DFT results

Formula, Symmetry, Case, Functional, Remark, Result
NiMn2N2, I4/mmm, (001) surface, RPBE, -, ΔE_H (RPBE) 0.37 eV; DFT-RPBE OH adsorption energy 0.63 eV; relative adsorption energy Ead(H) − Ead(OH) at the RPBE level -0.26 eV
Ag3 Li3 Sn1, P6_3/m, -, RPBE, −0.17 eV and +0.09 eV on other faces, ΔE_H (RPBE) -0.16 eV
(100)-oriented Al1 C1 Ti3 surface, Pm-3m, -, RPBE, -, ΔE_H (RPBE) -0.71 eV; DFT-RPBE OH adsorption energy -1.788 eV; relative adsorption energy Ead(H) − Ead(OH) at the RPBE level 1.08 eV
(112)-oriented Ga3 Pt1 Th1 surface, I4mm, -, RPBE, -, ΔE_H (RPBE) -0.013 eV; DFT-RPBE CO adsorption energy -0.74 eV; relative adsorption energy Ead(H) − Ead(CO) at the RPBE level 0.73 eV
(001)-oriented As1 Te4 Y5 surface, I4/mmm, -, RPBE, -, ΔE_H (RPBE) 0.62 eV; DFT-RPBE OH adsorption energy -0.90 eV; relative adsorption energy Ead(H) − Ead(OH) at the RPBE level 1.52 eV
HfNb2C2, R-3m, "(0001) surface, slab: large", RPBE, -, ΔE_H (RPBE) -1.14 eV
Zr3AlN, Cmcm, (130) surface, RPBE, -, ΔE_H (RPBE) -1.071 eV
FeB-type HfSi, Pnma, (210) surface, RPBE, -, ΔE_H (RPBE) -0.047 eV